With WC, we obtain for BaNi$_3$ (space group R$\bar{3}$m) (uniaxial strain ∥ [0001]: +1%) an electronic density of states near the Fermi level (within about 0.2 eV) of 0.974 states/eV per atom and a mean Fermi velocity ⟨v$_F$⟩ of 2.674 10⁵ m/s.
With DFT (PBEsol), we obtain for RbZnCdBO$_3$Cl$_2$ (space group R3) a bulk modulus B$_0$ of 28 GPa.
With revTPSS, we obtain for Cd5S3Te2 (space group I-4m2) a m$_h$* (harmonic average over directions) of 0.240 mₑ.
With DFT (PBEsol), we obtain for ScZrN$_2$ (space group R$\bar{3}$m) a bulk modulus B$_0$ of 240 GPa.